DFT results

Task: estimate the DD-r2SCAN + one-dimensional multiphonon theory with HSE06 coupling result for an As-for-In substitution (As_In) in ZB InP (overall spin moment 1 μB when the defect charge is +1, 0 μB when it is 0) (remark: from an extrapolated curve; such values missed their lab check badly, and real capture can be far faster).
Answer: electron capture cross section by direct multiphonon emission at 300 K for the defect in charge state +1 2.1e-15 cm²

Q: What does HISS + one-dimensional multiphonon theory with HSE06 coupling give for a Si-for-Y substitution (Si_Y) in cubic Y2O3 (Y sublattice position coordinated by 6 O atoms, mean separation 2.28 Å, total spin magnetization 0 μB (charge state +1), 1 μB (charge state 0)) (remark: one charge is never the lowest (negative U); the carrier changes its orbital on the way; from an extrapolated curve; near or past the s-wave limit, so it only shows fast capture; depends on where the coupling is taken; such values missed their lab check badly, and real capture can be far faster)?
A: The electron capture cross section by direct multiphonon emission at 300 K for the defect in charge state +1 is 4.2e-13 cm².

Task: estimate the r2SCAN + one-dimensional multiphonon theory with HSE06 coupling result for a Fe-for-Ti substitution (Fe_Ti) in anatase TiO2 (#141) (overall spin moment 3 μB when the defect charge is +1, 4 μB when it is 0) (remark: the same atoms are lower as another defect; from an extrapolated curve; other routes probably dominate; such values missed their lab check badly, and real capture can be far faster).
Answer: electron capture cross section by direct multiphonon emission at 300 K for the defect in charge state +1 1.1e-19 cm²

Q: What does r2SCAN + one-dimensional multiphonon theory with HSE06 coupling give for Si on the C site neighboring an Al-for-Si substitution (Si_C–Al_Si) in 4H-SiC (on the quasi-cubic site of C and the quasi-cubic site of Si, net spin 0 μB at charge +1 and 1 μB at charge 0) (remark: such values missed their lab check badly, and real capture can be far faster)?
A: The direct NMP hole capture cross section, 300 K, charge state 0 is 7e-17 cm².

Q: What does HSE06 + one-dimensional multiphonon theory give for a C-for-Al substitution (C_Al) in alpha-Al2O3 (total spin moment of 0 μB in the -1 charge state and 1 μB in the -2 charge state, with a metastable structure in the -1 charge state) (remark: it has rearranged away from the named sites; one charge is never the lowest (negative U); one vibration describes it poorly; such values missed their lab check badly, and real capture can be far faster)?
A: The electron capture cross section by direct multiphonon emission at 300 K for the defect in charge state -1 is 5.9e-18 cm², the electron capture cross section by direct multiphonon emission at 150 K for the defect in charge state -1 is 1.6e-18 cm², the electron capture cross section by direct multiphonon emission at 450 K for the defect in charge state -1 is 1.1e-17 cm², the direct multiphonon electron capture coefficient at 300 K for the defect in charge state -1 is 1.1e-10 cm³/s and the thermal activation energy of σn near 300 K, electron capture at q = -1 is 0.04 eV.

Q: What does HISS + one-dimensional multiphonon theory with HSE06 coupling give for a H interstitial neighboring a Fe-for-Ga substitution (H_i–Fe_Ga) in hexagonal GaN (total spin moment of 5 μB in the +1 charge state and 4 μB in the 0 charge state, with a metastable structure in the 0 charge state) (remark: a lower electronic state was found; from an extrapolated curve; other routes probably dominate; such values missed their lab check badly, and real capture can be far faster)?
A: The electron capture cross section by direct multiphonon emission at 300 K for the defect in charge state +1 is 5.6e-20 cm².

Q: What does HSE06 + one-dimensional multiphonon theory give for Zn at a substitutional site neighboring As at a substitutional site (Zn_Si–As_Si) in diamond cubic Si (#227) (overall spin moment 1 μB when the defect charge is 0, 0 μB when it is -1) (remark: the carrier changes its orbital on the way; from an extrapolated curve; other routes probably dominate; such values missed their lab check badly, and real capture can be far faster)?
A: The electron capture cross section by direct multiphonon emission at 300 K for the defect in charge state 0 is 4.1e-23 cm², the electron capture cross section by direct multiphonon emission at 450 K for the defect in charge state 0 is 2.1e-21 cm², the direct multiphonon electron capture coefficient at 300 K for the defect in charge state 0 is 8.5e-16 cm³/s and the thermal activation energy of σn near 300 K, electron capture at q = 0 is 0.25 eV.

Q: What does DD-r2SCAN + one-dimensional multiphonon theory with HSE06 coupling give for a missing O atom neighboring an In-for-Zn substitution (v_O–In_Zn) in zincite (ZnO) (total spin moment of 0 μB in the +3 charge state and 1 μB in the +2 charge state, with a metastable structure in the +3 charge state) (remark: one charge is never the lowest (negative U); the pair isn't bound at some charges; one vibration describes it poorly; from an extrapolated curve; such values missed their lab check badly, and real capture can be far faster)?
A: The electron capture cross section by direct multiphonon emission at 300 K for the defect in charge state +3 is 7.2e-15 cm².

Q: What does HSE06 + one-dimensional multiphonon theory give for a Rh-for-In substitution (Rh_In) in c-In2O3 (In sublattice position coordinated by 6 O atoms, mean separation 2.18 Å, total spin magnetization 1 μB (charge state +1), 0 μB (charge state 0)) (remark: other routes probably dominate; such values missed their lab check badly, and real capture can be far faster)?
A: The electron capture cross section by direct multiphonon emission at 300 K for the defect in charge state +1 is 1e-16 cm², the electron capture cross section by direct multiphonon emission at 150 K for the defect in charge state +1 is 1.4e-16 cm², the electron capture cross section by direct multiphonon emission at 450 K for the defect in charge state +1 is 1e-16 cm², the direct multiphonon electron capture coefficient at 300 K for the defect in charge state +1 is 2.5e-09 cm³/s and the thermal activation energy of σn near 300 K, electron capture at q = +1 is 0.00 eV.

Task: estimate the HSE06 + one-dimensional multiphonon theory result for Al on Ga's site next to a vacancy of Zn in InGaZnO4 (P2/m) (with its cations ordered, net spin 1 μB at charge +1 and 0 μB at charge 0) (remark: one charge is never the lowest (negative U); the carrier changes its orbital on the way; from an extrapolated curve; such values missed their lab check badly, and real capture can be far faster).
Answer: direct NMP hole capture cross section, 300 K, charge state 0 9.9e-15 cm², direct NMP hole capture cross section, 150 K, charge state 0 1.6e-14 cm², direct NMP hole capture cross section, 450 K, charge state 0 6.9e-15 cm², nonradiative hole capture coefficient at 300 K, direct multiphonon emission, for a centre initially in charge state 0 8e-08 cm³/s and activation energy of the hole capture cross section near 300 K for charge state 0 -0.02 eV

Task: estimate the HSE06 + one-dimensional multiphonon theory result for a Ca-for-Sn substitution (Ca_Sn) in tetragonal rutile SnO2 (overall spin moment 1 μB when the defect charge is -1, 0 μB when it is -2) (remark: the carrier changes its orbital on the way; other routes probably dominate; such values missed their lab check badly, and real capture can be far faster).
Answer: electron capture cross section by direct multiphonon emission at 300 K for the defect in charge state -1 8.7e-22 cm², electron capture cross section by direct multiphonon emission at 150 K for the defect in charge state -1 2.1e-22 cm², electron capture cross section by direct multiphonon emission at 450 K for the defect in charge state -1 1.6e-21 cm², direct multiphonon electron capture coefficient at 300 K for the defect in charge state -1 2.1e-14 cm³/s and thermal activation energy of σn near 300 K, electron capture at q = -1 0.05 eV

Task: estimate the HSE06 + one-dimensional multiphonon theory result for a missing Se atom (v_Se) in sphalerite ZnSe (overall spin moment 0 μB when the defect charge is +2, 1 μB when it is +1) (remark: one charge is never the lowest (negative U); one vibration describes it poorly; from an extrapolated curve; near or past the s-wave limit, so it only shows fast capture; such values missed their lab check badly, and real capture can be far faster).
Answer: electron capture cross section by direct multiphonon emission at 300 K for the defect in charge state +2 2.6e-12 cm², electron capture cross section by direct multiphonon emission at 150 K for the defect in charge state +2 3.5e-12 cm², electron capture cross section by direct multiphonon emission at 450 K for the defect in charge state +2 1.9e-12 cm², direct multiphonon electron capture coefficient at 300 K for the defect in charge state +2 8.5e-05 cm³/s and thermal activation energy of σn near 300 K, electron capture at q = +2 -0.02 eV

Q: What does r2SCAN + one-dimensional multiphonon theory with HSE06 coupling give for Ru on Ge's site in rutile GeO2 (P42/mnm) (net spin 2 μB at charge 0 and 1 μB at charge -1) (remark: other routes probably dominate; such values missed their lab check badly, and real capture can be far faster)?
A: The electron capture cross section by direct multiphonon emission at 300 K for the defect in charge state 0 is 3.3e-24 cm².

Task: estimate the HISS + one-dimensional multiphonon theory with HSE06 coupling result for a Zr-for-Si substitution neighboring a Ga-for-Si substitution (Zr_Si–Ga_Si) in α-quartz SiO2 (total spin moment of 2 μB in the +1 charge state and 1 μB in the 0 charge state, with a metastable structure in the +1 charge state) (remark: the same atoms are lower as another defect; from an extrapolated curve; such values missed their lab check badly, and real capture can be far faster).
Answer: direct NMP hole capture cross section, 300 K, charge state 0 1.6e-15 cm²

Q: What does HISS + one-dimensional multiphonon theory with HSE06 coupling give for C on Si's site next to a vacancy of N in beta-Si3N4 (P63/m) (on the N site with 3 Si neighbours at a mean 1.73 Å, net spin 1 μB at charge +2 and 0 μB at charge +1) (remark: one charge is never the lowest (negative U); such values missed their lab check badly, and real capture can be far faster)?
A: The direct NMP hole capture cross section, 300 K, charge state +1 is 1e-20 cm².

Task: estimate the HSE06 + one-dimensional multiphonon theory result for a Mo-for-Ti substitution (Mo_Ti) in tetragonal SrTiO3 (#140) (overall spin moment 0 μB when the defect charge is +2, 1 μB when it is +1) (remark: the carrier changes its orbital on the way; depends on the cell's size; may include a distortion of the host itself; depends on where the coupling is taken; such values missed their lab check badly, and real capture can be far faster).
Answer: direct NMP hole capture cross section, 300 K, charge state +1 4.6e-22 cm², direct NMP hole capture cross section, 150 K, charge state +1 1.5e-22 cm², direct NMP hole capture cross section, 450 K, charge state +1 2e-21 cm², nonradiative hole capture coefficient at 300 K, direct multiphonon emission, for a centre initially in charge state +1 3e-15 cm³/s and activation energy of the hole capture cross section near 300 K for charge state +1 0.08 eV

Q: What does HISS + one-dimensional multiphonon theory with HSE06 coupling give for a Li interstitial neighboring a Sr-for-Hf substitution (Li_i–Sr_Hf) in monoclinic HfO2 (overall spin moment 1 μB when the defect charge is +2, 0 μB when it is +1) (remark: the carrier changes its orbital on the way; the host also self-traps holes; from an extrapolated curve; such values missed their lab check badly, and real capture can be far faster)?
A: The direct NMP hole capture cross section, 300 K, charge state +1 is 7.4e-18 cm².

Q: What does r2SCAN + one-dimensional multiphonon theory with HSE06 coupling give for a H interstitial neighboring a missing Si atom (H_i–v_Si) in zincblende Si0.5Ge0.5 (#216) (atomically ordered alloy, net magnetization 2 μB/cell (q = -1), 1 μB/cell (q = -2)) (remark: the spin is unsure; from an extrapolated curve; other routes probably dominate; such values missed their lab check badly, and real capture can be far faster)?
A: The direct NMP hole capture cross section, 300 K, charge state -2 is 4.2e-21 cm².

Task: estimate the r2SCAN + one-dimensional multiphonon theory with HSE06 coupling result for a missing Ga atom neighboring a Ca-for-Ga substitution (v_Ga–Ca_Ga) in β-Ga2O3 (#12) (at Ga sites with 4 O neighbors (average 1.84 Å) and 6 O neighbors (average 2.00 Å), spin moment 0 μB in the -2 charge state and 1 μB in the -3 charge state, with the -2 charge state in a metastable structure) (remark: one charge is never the lowest (negative U); may be a broken-symmetry spin state; the pair isn't bound at some charges; an unsure charge correction; the host also self-traps holes; from an extrapolated curve; other routes probably dominate; near or past the s-wave limit, so it only shows fast capture; such values missed their lab check badly, and real capture can be far faster).
Answer: direct NMP hole capture cross section, 300 K, charge state -3 6.4e-14 cm²

Q: What does HISS + one-dimensional multiphonon theory with HSE06 coupling give for an Au-for-Hf substitution (Au_Hf) in ordered Hf0.5Zr0.5O2 (#7) (overall spin moment 1 μB when the defect charge is 0, 0 μB when it is -1) (remark: the host also self-traps holes; near or past the s-wave limit, so it only shows fast capture; depends on where the coupling is taken; such values missed their lab check badly, and real capture can be far faster)?
A: The direct NMP hole capture cross section, 300 K, charge state -1 is 9.2e-15 cm².

Q: What does HSE06 + one-dimensional multiphonon theory give for a Ti-for-La substitution (Ti_La) in hexagonal La2O3 (total spin moment of 1 μB in the 0 charge state and 0 μB in the -1 charge state, with a metastable structure in the 0 charge state) (remark: the spin is unsure; a lower electronic state was found; one vibration describes it poorly; such values missed their lab check badly, and real capture can be far faster)?
A: The electron capture cross section by direct multiphonon emission at 300 K for the defect in charge state 0 is 9.5e-18 cm², the electron capture cross section by direct multiphonon emission at 150 K for the defect in charge state 0 is 2e-19 cm², the electron capture cross section by direct multiphonon emission at 450 K for the defect in charge state 0 is 3.9e-17 cm², the direct multiphonon electron capture coefficient at 300 K for the defect in charge state 0 is 1.1e-10 cm³/s and the thermal activation energy of σn near 300 K, electron capture at q = 0 is 0.11 eV.

Q: What does r2SCAN + one-dimensional multiphonon theory with HSE06 coupling give for a Ru-for-Cd substitution (Ru_Cd) in zincblende CdTe (overall spin moment 4 μB when the defect charge is 0, 3 μB when it is -1) (remark: depends on where the coupling is taken; such values missed their lab check badly, and real capture can be far faster)?
A: The electron capture cross section by direct multiphonon emission at 300 K for the defect in charge state 0 is 3e-19 cm².

Task: estimate the DD-r2SCAN + one-dimensional multiphonon theory with HSE06 coupling result for a H interstitial (H_i) in rocksalt MgO (overall spin moment 0 μB when the defect charge is +1, 1 μB when it is 0) (remark: one charge is never the lowest (negative U); one vibration describes it poorly; from an extrapolated curve; other routes probably dominate; such values missed their lab check badly, and real capture can be far faster).
Answer: electron capture cross section by direct multiphonon emission at 300 K for the defect in charge state +1 2.8e-15 cm²

Q: What does DD-r2SCAN + one-dimensional multiphonon theory with HSE06 coupling give for P on N's site in wurtzite AlN (P63mc) (net spin 1 μB at charge +3 and 0 μB at charge +2) (remark: the same atoms are lower as another defect; the repulsion is overstated; depends on where the coupling is taken; such values missed their lab check badly, and real capture can be far faster)?
A: The direct NMP hole capture cross section, 300 K, charge state +2 is 6e-24 cm².

Q: What does HISS + one-dimensional multiphonon theory with HSE06 coupling give for a vacancy of O in α-SnO (P4/nmm) (net spin 0 μB at charge +2 and 1 μB at charge +1) (remark: one charge is never the lowest (negative U); from an extrapolated curve; near or past the s-wave limit, so it only shows fast capture; such values missed their lab check badly, and real capture can be far faster)?
A: The electron capture cross section by direct multiphonon emission at 300 K for the defect in charge state +2 is 5.1e-13 cm².

Q: What does DD-r2SCAN + one-dimensional multiphonon theory with HSE06 coupling give for a H interstitial (H_i) in cuprite Cu2O (total spin moment of 1 μB in the 0 charge state and 0 μB in the -1 charge state, with a metastable structure in the 0 charge state) (remark: one vibration describes it poorly; from an extrapolated curve; other routes probably dominate; such values missed their lab check badly, and real capture can be far faster)?
A: The direct NMP hole capture cross section, 300 K, charge state -1 is 7.3e-22 cm².

Q: What does HISS + one-dimensional multiphonon theory with HSE06 coupling give for Cd on Zr's site in monoclinic ZrO2 (P21/c) (net spin 1 μB at charge +1 and 0 μB at charge 0) (remark: the same atoms are lower as another defect; the carrier changes its orbital on the way; the host also self-traps holes; from an extrapolated curve; near or past the s-wave limit, so it only shows fast capture; such values missed their lab check badly, and real capture can be far faster)?
A: The direct NMP hole capture cross section, 300 K, charge state 0 is 4.1e-14 cm².

Task: estimate the HSE06 + one-dimensional multiphonon theory result for a missing As atom neighboring a C-for-As substitution (v_As–C_As) in zincblende GaAs (#216) (total spin moment of 0 μB in the 0 charge state and 1 μB in the -1 charge state, with a metastable structure in the 0 charge state) (remark: one charge is never the lowest (negative U); such values missed their lab check badly, and real capture can be far faster).
Answer: electron capture cross section by direct multiphonon emission at 300 K for the defect in charge state 0 1.1e-15 cm², electron capture cross section by direct multiphonon emission at 150 K for the defect in charge state 0 6.9e-16 cm², electron capture cross section by direct multiphonon emission at 450 K for the defect in charge state 0 1.1e-15 cm², direct multiphonon electron capture coefficient at 300 K for the defect in charge state 0 5.1e-08 cm³/s and thermal activation energy of σn near 300 K, electron capture at q = 0 0.00 eV

Task: estimate the r2SCAN + one-dimensional multiphonon theory with HSE06 coupling result for a missing Sb atom (v_Sb) in cubic GaSb (overall spin moment 1 μB when the defect charge is 0, 0 μB when it is -1) (remark: one charge is never the lowest (negative U); the same atoms are lower as another defect; one vibration describes it poorly; from an extrapolated curve; such values missed their lab check badly, and real capture can be far faster).
Answer: direct NMP hole capture cross section, 300 K, charge state -1 2.9e-14 cm²

Task: estimate the HSE06 + one-dimensional multiphonon theory result for a Sb-for-Zn substitution (Sb_Zn) in zincblende ZnTe (overall spin moment 1 μB when the defect charge is +2, 0 μB when it is +1) (remark: other routes probably dominate; such values missed their lab check badly, and real capture can be far faster).
Answer: direct NMP hole capture cross section, 300 K, charge state +1 1.2e-19 cm², direct NMP hole capture cross section, 150 K, charge state +1 5.5e-20 cm², direct NMP hole capture cross section, 450 K, charge state +1 1.6e-19 cm², nonradiative hole capture coefficient at 300 K, direct multiphonon emission, for a centre initially in charge state +1 1.7e-12 cm³/s and activation energy of the hole capture cross section near 300 K for charge state +1 0.02 eV